Task: estimate the r2SCAN on HSE06 geometries result for a carbon divacancy in 3C-SiC in #216 (3C polytype, charge +1, spin 1/2, about Cs symmetry, nucleus: C with 4 Si at 1.87 to 2.02 Å, 3.43 Å from the atom with the most spin, mean of 2 alike) (remark: in a test radical the isotropic part was over 25% off the all-electron value).
Answer: ¹³C isotropic hyperfine parameter a_iso 42.1 MHz and dipolar ¹³C hyperfine coupling constant T (A∥ = a_iso + 2T) 4.56 MHz

Task: estimate the DD-PBE0 on HSE06 geometries result for a vacancy of C next to interstitial H in C in Fd-3m (charge 0, spin 3/2, about C3v symmetry, nucleus: C with 3 C at 1.49 Å, with the most spin, mean of 3 alike) (remark: a state with opposed spins is lower; not HSE06's ground state).
Answer: ¹³C isotropic hyperfine parameter a_iso 60.5 MHz, dipolar ¹³C hyperfine coupling constant T (A∥ = a_iso + 2T) 24.4 MHz and Voronoi spin population of the atom 0.641 electrons